When CoPtPd₂Si₅ (No. 156) (uniaxially strained by +3% along [0001]) is calculated with r²SCAN, the electronic density of states near the Fermi level (within about 0.2 eV) is 0.336 states/eV per atom and the tension-positive uniaxial stress is 3.410 GPa.

We ran r²SCAN on NbCo2NiSi5 (P3m1) (+0.5% uniaxial strain along [1-100]) and found that its electronic density of states near the Fermi level (within about 0.2 eV) is 0.215 states/eV per atom, its strain-induced change in total energy is 0.210 meV per atom and its tension-positive uniaxial stress is 1.148 GPa.

When Ru₇Ir (No. 139) (fixed Fe₇Ir cell) is calculated with GGA-PBEsol, the electronic density of states near the Fermi level (within about 0.2 eV) is 1.315 states/eV per atom.

We ran HSE on BaNiGa₂ (No. 63) (+1.12% [001]/[010] shear strain) and found that its electronic density of states near the Fermi level (within about 0.2 eV) is 0.431 states/eV per atom, its strain-induced change in total energy is 0.195 meV per atom and its shear stress σs is 0.237 GPa.

We ran PBEsol+SOC on Sc₆SnGeN (No. 216) and found that its electronic density of states near the Fermi level (within about 0.2 eV) is 1.007 states/eV per atom.

When NiTaF₆ (No. 225) (fixed PdTaF₆ cell) is calculated with r²SCAN+rVV10, the electronic density of states near the Fermi level (within about 0.2 eV) is 1.590 states/eV per atom, the spin polarization near the Fermi level is -77.72 % and the largest on-site spin moment is 1.110 Bohr magnetons.

When ordered Hf₀.₅Zr₀.₅CoNiZn (No. 115) is calculated with HISS, the electronic density of states near the Fermi level (within about 0.2 eV) is 0.425 states/eV per atom.

When Hf₃Mo₂C₂N₃ (No. 160) (under 2.5 GPa pressure) is calculated with r²SCAN+SOC, the electronic density of states near the Fermi level (within about 0.2 eV) is 0.349 states/eV per atom.

When BaAu₂AlGa (No. 25) (+2.4% [010]/[001] shear strain) is calculated with SOGGA11, the electronic density of states near the Fermi level (within about 0.2 eV) is 0.582 states/eV per atom.

We ran PBEsol+U+SOC on ScCu₂GeP (No. 107) (fixed YCu₂GeP cell) and found that its electronic density of states near the Fermi level (within about 0.2 eV) is 0.497 states/eV per atom.

When Ru₂Ni₃Ag₃ (No. 25) is calculated with HSE12, the electronic density of states near the Fermi level (within about 0.2 eV) is 0.146 states/eV per atom, the spin polarization near the Fermi level is 34.55 % and the largest on-site spin moment is 2.103 Bohr magnetons.

We ran HSE on α-Ti (No. 194) (+6.75% [0001]/[112̄0] shear strain) (remark: doubtful: the average over energy may be far from the value at the Fermi level itself, and can even change the other way) and found that its electronic density of states near the Fermi level (within about 0.2 eV) is 0.573 states/eV per atom.

When MnOs6Ga (P-6m2) is calculated with WC, the electronic density of states near the Fermi level (within about 0.2 eV) is 1.052 states/eV per atom.

We ran rSCAN on rock-salt InP and found that its electronic density of states near the Fermi level (within about 0.2 eV) is 0.506 states/eV per atom and its average band velocity magnitude at EF is 6.997 10⁵ m/s.

When MgZr3Ir2NiIn2 (Amm2) is calculated with TPSS, the electronic density of states near the Fermi level (within about 0.2 eV) is 0.636 states/eV per atom.

We ran r²SCAN on UMn₂Ge₂ (No. 139) (+1.2% biaxial strain parallel to (001)) and found that its electronic density of states near the Fermi level (within about 0.2 eV) is 0.715 states/eV per atom, its spin polarization near the Fermi level is -3.56 % and its largest on-site spin moment is 3.759 Bohr magnetons.

We ran r²SCAN on CrFeCo₄Al₂ (No. 166) and found that its electronic density of states near the Fermi level (within about 0.2 eV) is 0.490 states/eV per atom, its spin polarization near the Fermi level is 53.45 % and its largest on-site spin moment is 2.874 Bohr magnetons.

When NbAuMg (No. 194) is calculated with MS1, the electronic density of states near the Fermi level (within about 0.2 eV) is 0.772 states/eV per atom.

We ran WC on Au₃InBi (No. 156) (+3% biaxial strain parallel to (0001)) and found that its electronic density of states near the Fermi level (within about 0.2 eV) is 0.350 states/eV per atom and its mean biaxial stress (tension positive) is 3.497 GPa.

When Ta5TiGa2C2 (Amm2) is calculated with r²SCAN+SOC, the electronic density of states near the Fermi level (within about 0.2 eV) is 0.381 states/eV per atom.

We ran GGA-PBEsol on Rh₃Zn (No. 44) (+0.75% biaxial strain parallel to (100)) and found that its electronic density of states near the Fermi level (within about 0.2 eV) is 0.711 states/eV per atom, its average band velocity magnitude at EF is 4.090 10⁵ m/s, its strain-induced change in total energy is 2.022 meV per atom and its mean biaxial stress (tension positive) is 3.438 GPa.

We ran r²SCAN+D3(BJ) on NbSnS4 (C2/m) and found that its electronic density of states near the Fermi level (within about 0.2 eV) is 0.423 states/eV per atom.

When Ca₂AgHgAs₂ (No. 187) (fixed Ca₂AgAuAs₂ cell) is calculated with AM05, the electronic density of states near the Fermi level (within about 0.2 eV) is 0.499 states/eV per atom.

When Ta₃Mo₄ (No. 139) (fixed Ta₃V₄ cell) is calculated with HSE, the electronic density of states near the Fermi level (within about 0.2 eV) is 0.421 states/eV per atom.